Calculated properties

At the GGA-PBEsol level, Ti2Ni2Zn3 (R-3m, rhombohedral) shows a DOS near EF (about ±0.2 eV) of 0.423 states/eV per atom, a VRH shear modulus G of 41.67 GPa, a modulus of elasticity (Hill average) of 113.3 GPa, a C11 of 225.2 GPa, a C12 of 113.2 GPa and a C13 of 77.27 GPa.
At the r²SCAN+D3(BJ)-ATM level, ordered Hf0.5Zr0.5Cu3 (R-3, rhombohedral) shows a DOS near EF (about ±0.2 eV) of 0.631 states/eV per atom.
According to BEEF-vdW, the (001) surface of In2Sn (C2/m) (13.0 Å film) has a DOS near EF (about ±0.2 eV) of 0.419 states/eV per atom.
According to GGA-PBEsol, the (10-10) Ca2Pd surface (P-62m, hexagonal) (slab thickness = 13.6 Å) has a DOS near EF (about ±0.2 eV) of 0.461 states/eV per atom.
According to HSE, a (110) film of WCr3 (about 8 Å thick, with Mo for the outermost Cr) has a DOS near EF (about ±0.2 eV) of 0.623 states/eV per atom.
At the BEEF-vdW level, the (1 0 0) SrPt2ZnGe surface (I-4m2, tetragonal) (slab thickness = 10.8 Å) shows a DOS near EF (about ±0.2 eV) of 0.463 states/eV per atom.
At the GGA-PBEsol level, the (0 1 0) ScMoB2 surface (Amm2, orthorhombic) (slab thickness = 6.5 Å) shows a DOS near EF (about ±0.2 eV) of 0.678 states/eV per atom.
At the LDA+U level, the (0 0 1) ErTiGe surface (P4/nmm, tetragonal) (slab thickness = 7.6 Å) shows a DOS near EF (about ±0.2 eV) of 2.194 states/eV per atom, a spin polarization near EF of -42.95 % and a maximum site-projected spin moment of 2.250 μ_B.